Simulation summary

With r2SCAN, we obtain for TaCo6Be (Fm-3m) a modulus of rigidity of 45 GPa and a modulus of elasticity of 125 GPa.
With r2SCANh, we obtain for CuCdAlS<sub>3</sub> (Cm) a net magnetization of 0.00 Bohr magnetons per atom.